With DFT-HSE06, we obtain for tetragonal Ga2AgNaTe4 (I-4) (biaxial ε∥ = -2.25%, (001) plane) a calculated energy gap of 1.7 eV.
With DFT-HSE06, we obtain for orthorhombic Mg3HgSTe3 (Amm2) a calculated energy gap of 1.4 eV.
Calculations on trigonal Zn2HgCdSe4 (P3m1) with DD-PBE0 yield a calculated energy gap of 1.0 eV.
With PBE0-1/3, we obtain for Zn5SeTe4 (I-4) a calculated energy gap of 3.4 eV.
With PBE0, we obtain for tetragonal RbHS (I4mm) a calculated energy gap of 4.6 eV.
Calculations on MgPbGeO4 (Pmc21) with DFT-r2SCAN yield a calculated energy gap of 0.0 eV.
Calculations on triclinic ordered Al0.5Ga1.5S3 (P1) with rSCAN yield a calculated energy gap of 2.4 eV.
With DFT-HSE06, we obtain for triclinic SnAu2GeAs2 (P1) a calculated energy gap of 0.3 eV.
Calculations on monoclinic Y6P3TeS2 (C2/m) ([100]–[010] shear strain: +1.12%) with DFT-PBEsol yield a calculated energy gap of 0.0 eV.
With r²SCAN+D4+SOC, we obtain for monoclinic Ca2SrBa3S6 (Cm) a calculated energy gap of 2.5 eV.
Calculations on rhombohedral Li2CN2 (R-3m) with DFT-HSE06 yield a calculated energy gap of 5.2 eV.
With DFT-PBEsol, we obtain for In3Al2P2Sb3 (R3m) (-1.5% biaxial strain in the (0001) plane) a calculated energy gap of 0.0 eV.
Calculations on tetragonal InTa2 (I4/mmm) with DFT-HSE06 yield a calculated energy gap of 0.0 eV.
Calculations on ScCd2BiO6 (R3) (on the lattice of ScZn2BiO6) with DFT-HSE06 yield a calculated energy gap of 3.3 eV.
Calculations on AcSCl (F-43m) with HSE12 yield a calculated energy gap of 5.1 eV.
Calculations on monoclinic HfPb2GeN4 (Cm) with DFT-HSE06 yield a calculated energy gap of 2.6 eV.
Calculations on Hf2ZrSiO8 (I-4) with DSH yield a calculated energy gap of 7.1 eV.
Calculations on orthorhombic RhZnInO4 (Imma) with HSEsol yield a calculated energy gap of 2.6 eV.
Calculations on monoclinic GaAgSe2O8 (C2/m) (in the AgAlSe2O8 lattice) with DD-PBE0 yield a calculated energy gap of 4.5 eV.
In the lab, unstrained AlCuS2 (I-42d) shows a band gap of 3.6 eV (direct). With DFT-HSE06, we obtain for chalcopyrite AlCuS2 (I-42d) (+3% biaxial (110) strain at constant perpendicular cell length) a calculated energy gap of 2.9 eV.
In the lab, SrSnO3 (Pnma) shows an optical gap of 3.88 eV (298 K, direct allowed transition, undoped, UV-visible absorption). Calculations on SrSnO3 (Cmcm) (on the lattice of CaSnO3) with DFT (LDA) yield a calculated energy gap of 3.3 eV.
With HISS, we obtain for In2Ga3P3Te2Se (Pmm2) a calculated energy gap of 1.4 eV.
With DFT-HSE06, we obtain for cubic InBa2PO6 (Fm-3m) (biaxial ε∥ = +1.5%, (001) plane) a calculated energy gap of 2.1 eV.
With DFT (LDA), we obtain for rhombohedral V2Se3 (R-3c) (remark: not the ground state; doubtful) a calculated energy gap of 0.0 eV.